compound; case; method; remark; ²H quadrupolar coupling constant (C_Q) [MHz]; quadrupolar asymmetry
low-density a-InGaZnO4 model with ρ = 4.75 g·cm⁻³; "H atom (neighbours Ga at 1.73 Å (which has 3 O), Ga at 1.75 Å (3 O); nearest O at 2.62 and 2.65 Å) at an O vacancy holding one H (charge +1; as H on metal; the missing O was bonded to 2 Ga and 1 Zn; nearest metals Ga at 1.7 Å, Ga at 1.9 Å, Zn at 2.3 Å, Ga at 3.6 Å and In at 3.8 Å)"; LAK on r²SCAN geometries; "such values missed their lab check, which had only other elements; a learned potential made the glass"; 0.057; 0.53